Calculations on Sn2CN4 [Aea2] (+2.4% uniaxial strain along [001], other dimensions held) with DFT (PBEsol) (remark: without LO-TO splitting) yield a highest-frequency Γ mode without LO–TO splitting of 2159 cm⁻¹.

Calculations on B3As2Sb [P3m1] (-1.5% biaxial strain in the (10-10) plane) with DFT (r2SCAN) yield a cell length c of 8.458 Å, a crystallographic density D$_x$ of 5.678 g/cm^3, a ⟨d$_{NN}$⟩ of 2.073 Å, a smallest first-neighbour distance of arsenic of 2.029 Å, a maximum first-shell As–neighbour separation r$_{max}$ of 2.129 Å and a lattice strain Δd/d$_0$ of the (10-10) planes of 0.499 %.

Calculations on CoSr$_2$O$_2$Cl$_2$ [I4/mmm] with DFT (LDA) yield a total magnetic moment per atom of 0.3 Bohr magnetons per atom.

Calculations on Ag$_4$CaP$_2$ [Cmmm] (at 10 GPa) with hybrid DFT (HSE06) (remark: without LO-TO splitting) yield a highest-frequency Γ mode without LO–TO splitting of 494 cm⁻¹.